Computed values

[PBEsol] Nb diffusion in bulk fcc Ir (remark: the same calculation in r2SCAN missed its lab check): migration energy of the substitutional niobium–iridium vacancy complex = 2.93 eV